DFT results

trigonal Zr<sub>10</sub>Ga<sub>6</sub>N in #162
functional: MACE-MPA-0 (machine-learned potential)
remark: without LO-TO splitting
highest zone-center phonon frequency: 349 cm⁻¹

zinc-blende InSb, Y dopant on an In site, substituted fraction x = 1/16
functional: HSE06 hybrid DFT
calculated widest gap near the Fermi level: 0.667 eV
calculated gap between filled and empty levels: 0.667 eV
observed: undoped InSb (sphalerite, F-43m): band gap = 0.18 eV (at Γ)

tetragonal CaCoMnGe<sub>2</sub> in #119, Pb dopant on a Ge site, substituted fraction x = 1/10
functional: DFT (PBEsol)
density of states within about 0.4 eV of the Fermi level: 0.617 states/eV per atom
spin polarisation near the Fermi level: -18.95 %
net spin moment of the cell: 12 μB
largest spin moment on one atom: 2.506 μB

orthorhombic Sr<sub>3</sub>Al<sub>2</sub>SnGe in #44, neutral Ge monovacancy, 35-atom supercell
functional: r2SCAN+rVV10
density of states within about 0.4 eV of the Fermi level: 0.361 states/eV per atom

tetragonal Ta<sub>3</sub>Ni<sub>2</sub> in #139, neutral Ta monovacancy (13-fold site), in the tantalum-rich limit, using a cell of 25 atoms
functional: DFT-LDA
remark: doubtful: it includes the strain energy of another functional's geometry
formation energy: 3.82 eV

ScCuSnS3 in Cmc21
functional: DFT (PBEsol)
bulk modulus: 39 GPa

orthorhombic SrLaCo(001) in #63, film thickness 9.8 Å
functional: r2SCAN+SOC
density of states within about 0.2 eV of the Fermi level: 0.900 states/eV per atom

CuZnP2O7 in C2, neutral Cu-on-P antisite, 33-atom cell
functional: AM05
net spin moment of the cell: 2.931 μB
largest spin moment on one atom: 0.716 μB